Calculated properties

a-InGaZnO4 at a low density of 5.53 g/cm³, Zn atom (bonded to 4 O; to 5 O without the defect; 3.78 Å from the defect) at an O vacancy (charge +2; the missing O was bonded to 2 In and 1 Ga; nearest metals In at 2.4 Å, In at 2.5 Å, Ga at 2.9 Å, Ga at 3.0 Å and Zn at 3.1 Å) by HSE06 on r2SCAN geometries (remark: such values missed their lab check; a learned potential made the glass) → C_Q(⁶⁷Zn) -23.1 MHz